HgCdBe₂Se₄ [I4̄, no. 82] | r2SCAN+rVV10 | ΔH_f: -0.69 eV atom⁻¹
Sc₂Zr₃Si₃(0001) surface [P6₃/mcm, no. 193] | DFT-r2SCAN | surface energy per unit area: 1.71 J m⁻²
Pt2Au3 [R-3m] | DFT-r2SCAN | ρ: 19.68 g/cm³ | ΔE vs. competing phases: 29 meV per atom | E_coh: 4.30 eV atom⁻¹ | N(E_F): 0.43 per eV per atom
Sc₂NiAs [Cmcm, no. 63] | DFT-r2SCAN | ρ: 4.88 g/cm³ | ΔE vs. competing phases: 112 meV per atom | E_coh: 4.81 eV atom⁻¹ | N(E_F): 0.62 per eV per atom
Li₇ScHf₂N₆ [P3̄1m, no. 162], V_N[0] defect, N-rich growth conditions | DFT-r2SCAN | E_form: 4.60 eV
BiAsSe [Pnma, no. 62] | r2SCAN+rVV10 | elastic shear modulus: 25 GPa | modulus of elasticity: 61 GPa
Au₃In₇ [Im3̄m, no. 229] | DFT-r2SCAN | total magnetic moment per atom: 0.00 μB/atom
CuScS₂ [P3m1, no. 156] | DFT-r2SCAN | ρ: 3.96 g/cm³ | ΔE vs. competing phases: -30 meV per atom | E_coh: 4.94 eV atom⁻¹
B9C2N9 [Cm] | the study of doping limits (r2SCAN+rVV10, against HSE06's band edges) | p-type doping limit above the VBM: -1.08 eV | n-type dopability limit below the conduction-band minimum (CBM): -0.45 eV | larger of the doping-limit offsets E_C − E_lim(n) and E_lim(p) − E_V: -0.45 eV
sudburyite (PdSb) [P6₃/mmc, no. 194], (112̄0)-oriented surface | r2SCAN+rVV10 | surface energy per unit area: 1.02 J m⁻²
β-V2O5 [P21/m] | r2SCAN+U+rVV10 | dn_avg/dP: 28.24 10⁻³ per GPa | maximum stress-optic constant C: 16.04 per TPa | maximum acousto-optic figure of merit M_2 for longitudinal waves: 64.05 10⁻¹⁵ s³/kg | maximum Brillouin figure of merit n⁷p²/(ρv): 1078.9 10⁻⁹ m² s/kg
ScIn₅GaAl₅TeS₁₇ [P1, no. 1] | DFT-HSE06 | ΔH_f: -1.01 eV atom⁻¹